Computed values

At the EAM (force field) level, Fe9PtPd2 (P4/mmm) (-1% biaxial strain in the (001) plane) shows an elastic strain energy of 0.688 meV per atom and an average in-plane normal stress (+ tensile, − compressive) of -0.949 GPa. According to SevenNet-0+D3(BJ) (machine-learned potential), CdHgTe2 (P-4m2) (+2% biaxial strain in the (100) plane, other dimensions held) has an elastic strain energy of 7.390 meV per atom and an average in-plane normal stress (+ tensile, − compressive) of 1.606 GPa. According to MACE-MPA-0 (machine-learned potential), ZnSiO3 (zinc metasilicate) (R32, rhombohedral) (uniaxial [11-20] strain of +3%) has an elastic strain energy of 4.166 meV per atom and an axial stress under uniaxial loading (tensile positive) of 4.799 GPa. At the PET-OMat-S (machine-learned potential) level, Ca4HfN4 (P-1, triclinic) (biaxially strained by +1% in the (100) plane) shows an elastic strain energy of 1.634 meV per atom and an average in-plane normal stress (+ tensile, − compressive) of 1.553 GPa. At the PBE level, Pb2SnTiO6 (R3m, rhombohedral) (biaxially strained by +2% in the (0001) plane, cell otherwise fixed) shows an elastic strain energy of 9.413 meV per atom and an average in-plane normal stress (+ tensile, − compressive) of 5.700 GPa. According to PET-OMAD-S (machine-learned potential), Hf3ZrTi2N6 (Pm, monoclinic) (biaxially strained by +0.75% in the (001) plane) has an elastic strain energy of 1.457 meV per atom and an average in-plane normal stress (+ tensile, − compressive) of 2.876 GPa. According to r2SCAN, Na4H3F (P4/mmm) (+1.5% shear strain between [110] and [001]) has an elastic strain energy of 0.201 meV per atom and a shearing stress (τ) of 0.362 GPa. At the LAK level, BaPbTi2O6 (P4/mmm, tetragonal) (biaxially strained by -2.25% in the (001) plane) (remark: doubtful: it includes the strain energy of another functional's geometry) shows an elastic strain energy of 38.88 meV per atom. According to r2SCAN, a free-standing 2D crystal of ordered Sn0.5Si0.5S0.5Se1.5 (+1.2% in-plane biaxial strain) has an elastic strain energy of 3.428 meV per atom and an average in-plane stress σ_2D (+ tensile, − compressive) of 1.215 N/m. At the PBE level, TiSi (titanium monosilicide) (Cmmm, orthorhombic) (biaxially strained by +2% in the (100) plane) (remark: doubtful) shows an elastic strain energy of 5.952 meV per atom. According to PET-OMat-S (machine-learned potential), Fe2PtPdNi8 (P2/m, monoclinic) (biaxially strained by +2% in the (001) plane) has an elastic strain energy of 9.374 meV per atom and an average in-plane normal stress (+ tensile, − compressive) of 6.283 GPa. According to MACE-MPA-0 (machine-learned potential), NiCr2Se4 (Fd-3m, cubic) (uniaxial [001] strain of +1.5%) has an elastic strain energy of 1.004 meV per atom and an axial stress under uniaxial loading (tensile positive) of 1.131 GPa. According to PET-OMAD-S (machine-learned potential), HfZr2N3 (P-6m2, hexagonal) (biaxially strained by +1% in the (0001) plane) has an elastic strain energy of 3.724 meV per atom and an average in-plane normal stress (+ tensile, − compressive) of 5.078 GPa. At the MACE-MPA-0 (machine-learned potential) level, ordered Mg0.125Cd0.375Zn0.5O (P3m1, trigonal) (biaxially strained by +1% in the (0001) plane) shows an elastic strain energy of 1.309 meV per atom and an average in-plane normal stress (+ tensile, − compressive) of 1.480 GPa. At the MACE-MPA-0 (machine-learned potential) level, Cd3Ga2O6 (R3m, rhombohedral) (uniaxial [11-20] strain of -3%) shows an elastic strain energy of 0.694 meV per atom and an axial stress under uniaxial loading (tensile positive) of -0.506 GPa. According to PET-OMAD-S (machine-learned potential), ZrAs2 (zirconium diarsenide) (Pnma, orthorhombic) (biaxially strained by +4.5% in the (100) plane, cell otherwise fixed) has an elastic strain energy of 56.98 meV per atom and an average in-plane normal stress (+ tensile, − compressive) of 9.842 GPa. According to PBEsol, ScPb2SbO6 (Fm-3m, cubic) (biaxially strained by +1.5% in the (001) plane) has an elastic strain energy of 5.481 meV per atom and an average in-plane normal stress (+ tensile, − compressive) of 4.414 GPa. According to SevenNet-l3i5 (machine-learned potential), Mg2Sn2STe3 (Pmmm) (+1.5% biaxial strain in the (001) plane) has an elastic strain energy of 3.278 meV per atom and an average in-plane normal stress (+ tensile, − compressive) of 1.253 GPa. At the Tersoff (force field) level, ordered Si0.5Ge0.5 (P-3m1, trigonal) (biaxially strained by +2.4% in the (11-20) plane, cell otherwise fixed) shows an elastic strain energy of 15.24 meV per atom and an average in-plane normal stress (+ tensile, − compressive) of 4.538 GPa. According to PET-OMat-S (machine-learned potential), In2YAl3N6 (Cm, monoclinic) (biaxially strained by +1% in the (001) plane) has an elastic strain energy of 2.117 meV per atom and an average in-plane normal stress (+ tensile, − compressive) of 2.479 GPa. According to MACE-MPA-0 (machine-learned potential), MoGeSi (I4mm, tetragonal) (biaxially strained by +2.4% in the (110) plane) has an elastic strain energy of 21.85 meV per atom and an average in-plane normal stress (+ tensile, − compressive) of 9.388 GPa. At the MACE-MPA-0 (machine-learned potential) level, KAlTe2 (I4/mcm, tetragonal) (biaxially strained by +2% in the (001) plane, cell otherwise fixed) shows an elastic strain energy of 2.745 meV per atom and an average in-plane normal stress (+ tensile, − compressive) of 0.625 GPa. According to PBEsol, HfZrO4 (P21/c) (-3% biaxial strain in the (001) plane) has an elastic strain energy of 25.71 meV per atom and an average in-plane normal stress (+ tensile, − compressive) of -11.04 GPa. At the PBE level, CuAu-I ordered InGaAs2 (P-4m2) (+3% uniaxial strain along [110], other dimensions held) shows an elastic strain energy of 5.589 meV per atom and an axial stress under uniaxial loading (tensile positive) of 2.374 GPa. According to PET-OMat-S (machine-learned potential), Sr3VMnO8 (R3m, rhombohedral) (biaxially strained by +1% in the (0001) plane) has an elastic strain energy of 1.043 meV per atom and an average in-plane normal stress (+ tensile, − compressive) of 1.144 GPa. At the PET-OMAD-S (machine-learned potential) level, YScInN3 (P-3m1, trigonal) (biaxially strained by +3% in the (0001) plane) shows an elastic strain energy of 25.45 meV per atom and an average in-plane normal stress (+ tensile, − compressive) of 10.31 GPa. According to revPBE, NaNbS2 (P6_3/mmc, hexagonal) (biaxially strained by +3% in the (10-10) plane) has an elastic strain energy of 14.42 meV per atom and an average in-plane normal stress (+ tensile, − compressive) of 4.095 GPa. According to PET-OMAD-S (machine-learned potential), a free-standing 2D crystal of Sn3Se5S (+2% in-plane biaxial strain) has an elastic strain energy of 7.593 meV per atom and an average in-plane stress σ_2D (+ tensile, − compressive) of 1.407 N/m. According to PBEsol, Pb2SnSeTe2 (Imm2, orthorhombic) (biaxially strained by +1.6% in the (010) plane, cell otherwise fixed) has an elastic strain energy of 5.676 meV per atom and an average in-plane normal stress (+ tensile, − compressive) of 1.769 GPa. According to MACE-MPA-0 (machine-learned potential), Ba2CoSe2O6Cl2 (Pnnm, orthorhombic) (uniaxial [010] strain of -1.5%) has an elastic strain energy of 0.598 meV per atom and an axial stress under uniaxial loading (tensile positive) of -0.674 GPa. At the PET-OMat-S (machine-learned potential) level, ordered CdS0.25Se0.5Te0.25 (P3m1, trigonal) (biaxially strained by +0.5% in the (0001) plane) shows an elastic strain energy of 0.399 meV per atom and an average in-plane normal stress (+ tensile, − compressive) of 0.391 GPa. According to MACE-MPA-0 (machine-learned potential), Zn2HfSnO6 (R3, rhombohedral) (biaxially strained by +1.6% in the (11-20) plane) has an elastic strain energy of 4.641 meV per atom and an average in-plane normal stress (+ tensile, − compressive) of 3.906 GPa.